| Compound | System | Method | Remark | Result |
|---|---|---|---|---|
| clean TiN(100) surface | reaction Mn(iPr-amd)2 → Mn(iPr-amd)* + iPr-amd* (Mn(iPr-amd)2 = bis(N,N'-diisopropylacetamidinato)manganese) at a full inhibitor layer of aniline (bound by aniline → C6H6N* + ½ H2; 4.5 per nm²), supercell area 1.78 nm², p_gas = 10 Pa | transition-state theory on rev-vdW-DF2//r²SCAN+rVV10 | not checked against measurements; a structure isn't fully relaxed; a surface atom is drawn up, over an unknown barrier; from a constrained structure, not a true saddle; with estimated vibrations | log10[k(250 °C)/s⁻¹] for the adsorbed precursor state reacting -61.9 |
| a-SiO2 with a surface OH coverage of 4.1 per nm² | bis(N,N'-diisopropylacetamidinato)manganese adsorbed, supercell area 1.45 nm², p_gas = 10 Pa | transition-state theory on ωB97M-V//r²SCAN+rVV10 | not checked against measurements; one patch of a glass that a learned potential made; the slab has a lower form | lg θeq for molecular adsorption at 250 °C, with no reactions considered -0.2 |
| bare (111) face of copper | HfCl4 adsorbed on a full inhibitor layer of p-toluidine (bound by toluidine → C7H8N* + ½ H2; 4.0 per nm²), A = 1.48 nm² per cell | r²SCAN+rVV10 | - | shortest distance from the molecule's Hf to an inhibitor's H 3.34 Å; h(Hf) of the precursor above the uppermost heavy atom of the unperturbed layer 2.8 Å; net Bader charge of the adsorbed molecule 0.00 e |
| bare (0001) face of ruthenium | reaction Hf(MeCp)2Me2 → C14H19Hf* + H* (by C-H scission; Hf(MeCp)2Me2 = dimethylbis(methylcyclopentadienyl)hafnium) at a full inhibitor layer of butanethiol (bound by BuSH → C4H9S* + ½ H2; 5.7 per nm²), less one molecule per cell,, A = 1.57 nm² per cell | rev-vdW-DF2//r²SCAN+rVV10 | not checked against measurements | ΔETS (vs. separated reactants) 1.65 eV; energy barrier with respect to the adsorbed state 2.28 eV; ΔETS = ETS(with inhibitor) − ETS(without inhibitor), best site on each surface 3.75 eV; ΔE, separated reactants → adsorbed products 0.86 eV |
| pristine amorphous HfO2 | HfCl4 adsorbed on a full inhibitor layer of aniline (bound by aniline → C6H6N* + H*; 1.7 per nm²), less one molecule per cell,, A = 1.19 nm² per cell | transition-state theory on rev-vdW-DF2//r²SCAN+rVV10 | not checked against measurements; one patch of a glass that a learned potential made; the reference layer relaxed to a lower form; with estimated vibrations | activation energy of non-dissociative desorption at 250 °C (Arrhenius) 2.45 eV; 150 °C rate constant for desorption as the intact molecule, as log10(k/s⁻¹) -12.1; 250 °C rate constant for desorption as the intact molecule, as log10(k/s⁻¹) -6.5; 350 °C rate constant for desorption as the intact molecule, as log10(k/s⁻¹) -2.7 |
| bare W(110) | reaction SiH3(NiPr2) → SiH3* + NiPr2* (SiH3(NiPr2) = (diisopropylamino)silane) at a full inhibitor layer of butanethiol (bound by BuSH → C4H9S* + ½ H2; 6.1 per nm²), 1.48 nm² cell, gas at 10 Pa | transition-state theory on optB88-vdW//r²SCAN+rVV10 | not checked against measurements; from a constrained structure, not a true saddle; the inhibitors move aside, over an unknown barrier; with estimated vibrations | log10[k(250 °C)/s⁻¹] for the adsorbed precursor state reacting -59.6 |